{"formula": "orthorhombic CoP", "xc": "anisotropic Eliashberg theory in PBEsol", "superconducting temperature by anisotropic Eliashberg theory [K]": 0.0}
{"formula": "Pd₂CoTe₂", "sg": "C2, No. 5", "xc": "anisotropic Eliashberg theory in PBEsol", "superconducting temperature by anisotropic Eliashberg theory [K]": 0.2}
{"formula": "AlMn₃Ti₂", "sg": "P6₃/mmc, No. 194", "xc": "anisotropic Eliashberg theory in PBEsol", "superconducting temperature by anisotropic Eliashberg theory [K]": 0.4}
{"formula": "Ti₄CN₃", "sg": "Pm-3m, No. 221", "xc": "anisotropic Eliashberg theory in PBEsol", "superconducting temperature by anisotropic Eliashberg theory [K]": 4.2}